Calculations on Mg₂Zn₂S₃Se (space group Pm) (-1.6% uniaxial strain along [010]) with PBEsol+D3(BJ) yield an energy relative to the unstrained structure of 1.135 meV/atom and a uniaxial stress σ (positive in tension) of -1.074 GPa.
Calculations on Ag₂Sc₂S₃Se (space group C2) (-1% biaxial strain in the (001) plane) with PET-OMAD-S (machine-learned potential) yield an energy relative to the unstrained structure of 0.665 meV/atom and a half-trace of the in-plane stress tensor (compression negative) of -0.434 GPa.